DFT results

Within rev-vdW-DF2, CoI2 in C2/m (remark: not checked against measurements; open d shells are described poorly without a U) is found to have a formation enthalpy (from solid Co and I₂ gas) of -0.28 eV/atom. the gas-phase dissociative electron attachment e⁻ + HfEt(NMe2) → HfEt + NMe2⁻ was studied in PBE0-D3(BJ)//ωB97X-D3(BJ) (remark: not checked against measurements; the spin-orbit correction may lower a closed shell slightly too much), where its thermochemical onset at 0 K equals 3.50 eV. N2H4(ads) → 2 NH2(ads) on Mo(110) with 10.7 preadsorbed F atoms per nm² (lateral cell area: 1.12 nm²) was studied in optB88-vdW//rev-vdW-DF2 (remark: the same calculation in rev-vdW-DF2 missed its lab check on clean surfaces' barriers; the layer has a lower arrangement that the search missed; any barrier to entering the layer is left out), where its apparent activation energy relative to the gas-phase reactant equals -1.49 eV. Within RPBE-D3//r²SCAN+rVV10, butanal adsorbed on amorphous Al2O3 with 7.2 OH per nm² (undissociated, 0.90 molecules/nm²) (remark: not checked against measurements; one small patch, and a learned potential made the glass; the surface is metastable, as it has a lower form) is found to have an adsorption energy, defined as E(adsorbate/surface) − E(surface) − E(free adsorbate) of -0.98 eV. Within B3LYP-D4/C-PCM, the first TS of the aqueous Ga(OH)2(H2O)-PH2 + HF reaction (Ga-P bond breaking, cluster model of GaP) (3 further explicit waters, etchant at 1 mol/L, a path on which the metal first binds the new group; at this point: Ga-F forms, Ga-O breaks and 3 H transfers) is found to have a Ga(central)–P(leaving) bond length of 2.340 Å, a magnitude of the imaginary wavenumber of 52 cm^-1, an interatomic distance r(Ga-F) for the developing bond of 2.335 Å and an entering group–reaction centre–leaving group angle of 85 deg. scission of surface-bound CH3CH into surface-bound CH3 and CH on the Al/Ni termination of NiAl(110) was studied in RPBE//rev-vdW-DF2, where its activation barrier relative to the adsorbed reactant equals 1.12 eV. Within RPBE ΔSCF on r²SCAN+rVV10 geometries, a Cl atom (in C2H6ClSi; bonded to Si, and to Ru of the surface) of reacted SiMe2Cl2 (split into C2H6ClSi (on O and Ru) and Cl (on Ru)) on 0.25 ML O(hcp)/Ru(0001)-(2×2) (at a coverage of 0.99/nm²) (remark: its lab check passed, but had no case like this; other products may be lower) is found to have a BE(Cl 2p3/2) relative to the Fermi edge with single-line experimental calibration of 199.56 eV. heavily nitrogen-doped 3C-SiC (F-43m, doping concentration 3.0×10²¹ cm⁻³, 6.25% C-site substitution) (neutral dopants arranged periodically, fixed undoped r2SCAN cell, without spin-orbit interaction) was studied in LAK on r²SCAN geometries (remark: not checked against measurements; the Fermi level is uncertain), where its Fermi level position above the CBM equals 0.928 eV. bismuth-doped GaAs (F-43m) with a dopant concentration of 6.9×10²⁰ atoms/cm³ (3.12% of the arsenic replaced) (neutral dopants arranged periodically, fixed undoped r2SCAN cell, without spin-orbit interaction) was studied in r2SCAN meta-GGA (remark: not checked against measurements), where its doping-induced valence band edge shift (aligned at the host cores) equals 0.081 eV, its spectral weight retained by the valence band edge equals 95 %, its fraction of the valence band edge state on bismuth equals 6.7 %, its ΔEC on doping (host-core aligned) equals 0.014 eV, its remaining spectral weight at the bottom of the conduction band equals 95 % and its Bi-projected weight of the conduction-band edge equals 0.7 %. gaseous InMe3(NH3) (name: amminetrimethylindium) was studied in binary-encounter-Bethe (BEB) theory on Hartree-Fock orbitals with an ωB97M-V threshold (remark: not checked against measurements), where its total electron-impact ionization cross section Q_ion(10 eV) equals 0.608 Å², its total electron-impact ionization cross section Q_ion(12 eV) equals 1.41 Å², its total electron-impact ionization cross section Q_ion(15 eV) equals 3.08 Å², its total electron-impact ionization cross section Q_ion(20 eV) equals 6.76 Å², its total electron-impact ionization cross section Q_ion(30 eV) equals 11.9 Å² and its total electron-impact ionization cross section Q_ion(50 eV) equals 16.2 Å². The reaction SiH3CH3(g) → SiH2CH3* + H* (dissociative adsorption) at facing atoms of two dimer rows (bare Si and bare Si) on 2×1-reconstructed clean Si(001) (lateral cell area of 2.36 nm²) was studied in RPBE//r²SCAN+rVV10 (remark: r2SCAN+rVV10 missed its lab check on barriers; a lower path may exist; a state with two lone dangling bonds may have a lower, spin-polarized form), where its activation energy from the adsorbed state equals 0.15 eV, its transition state energy with respect to the isolated reactants equals 0.23 eV, its ΔE‡_rev equals 1.48 eV and its overall energy barrier (largest rise from any state to a later one) equals 0.23 eV. solid Ti(C11H21Si2)(C5H4SiMe3)Cl2 (C11H21Si2 has SMILES C[Si](C)(C)c1cc[c-]([Si](C)(C)C)c1, C5H4SiMe3 has SMILES C[Si](C)(C)c1cc[cH-]c1) (molecular crystal, space group P21/c, Z = 4 in the primitive cell) was studied in r²SCAN+rVV10//rev-vdW-DF2 (remark: the same calculation in rev-vdW-DF2 missed its lab check on differences between like compounds), where its E_sub (no ZPE or thermal corrections) equals 153.5 kJ/mol and its subl. enthalpy (298 K, ΔE_static − 2RT approximation) equals 148.6 kJ/mol.